Calculated properties

Calculations on moissanite-6H (SiC) with PET-MAD-S 1.6 (machine-learned potential) yield an energy relative to the R3m structure of -0.23 meV/atom.